1. RhIn₂ (Cmc2₁, no. 36), -3% axial strain in the [001] direction: HSE06 theoretical band gap 0.00 eV
2. HfRu₂In (P4/mmm, no. 123): r²SCAN ρ(300 K) 11.1 uOhm cm